ωB97M-V/SMD//B3LYP-D4 predicts that Ge–O scission in Ge(OH)₃-OH(aq) by HF + H₃O⁺ (associative reaction path, 1 M etchant as a preformed complex, 3 added explicit waters) (remark: this method missed its lab check) has a solvation part of ΔG_act (continuum model, T = 25 °C) of 58.9 kJ/mol, a ΔZPE‡ at 25 °C of 9.0 kJ/mol and a thermal correction to ΔH‡ at 25 °C (ZPE not included) of -2.5 kJ/mol.